Calculated properties

Compound, Symmetry, Method, Result
orthorhombic WOBr₃, No. 71, DFT-PBEsol, optical permittivity ε_opt 6.59; frequency of the lowest-lying optic mode at the zone centre 23 cm⁻¹; highest zone-centre vibrational frequency including the LO shift 744 cm⁻¹; largest principal component of the Born dynamical charge on tungsten 12.01 e; maximum principal refractive index n_max 3.02
monoclinic NaLiWO₄, No. 9, DFT-r2SCAN, optical permittivity ε_opt 2.51; min. optical phonon freq. 41 cm⁻¹; highest zone-centre vibrational frequency including the LO shift 963 cm⁻¹; Li vibrational wavenumber (in phase with its own images) 433 cm⁻¹
rhombohedral Ba₄PtSe₃, No. 166, DFT-r2SCAN, optical permittivity ε_opt 5.68
orthorhombic BaMgF₄, No. 36, DFT-r2SCAN, optical permittivity ε_opt 2.23; frequency of the lowest-lying optic mode at the zone centre 55 cm⁻¹; highest zone-centre vibrational frequency including the LO shift 569 cm⁻¹; average frequency ω_avg of the polar lattice vibrations 80 cm⁻¹